4H-SiC (P63mc) with S on 2.78% of the Si sites (1.3×10²¹ cm⁻³), periodic array of neutral dopants, site beside 4 C (hexagonal), at the undoped r2SCAN lattice, site symmetry m | DFT (r2SCAN) (remark: not checked against measurements; another form is close in energy, and other methods may prefer it) | avg. NN bond length at the S atom 1.998 Å | shortest bond length around S 1.791 Å | longest S nearest-neighbor bond length 2.587 Å | off-centre displacement of sulfur 0.60 Å | mean bond distance between the atom to be replaced and its first neighbours in the perfect host crystal 1.888 Å | mean linear strain ε_lin if the fixed-cell constraint were released 0.112 %